Calculated properties

- beta-Ge$_3$N$_4$: PBEsol bulk modulus K 187 GPa [expt.: bulk modulus 218 GPa (β)]
- Ca$_2$F$_6$Pb in P-3m1, no. 164: PBEsol bulk modulus K 81 GPa